DFT results

DFT-PBEsol gives a 2D sheet of Ti₂S₃Se an E_vac − E_CBM of 5.9 eV.
DFT (LDA) gives a 2D sheet of MoCrO₆ (remark: doubtful) an E_vac − E_CBM of 7.7 eV.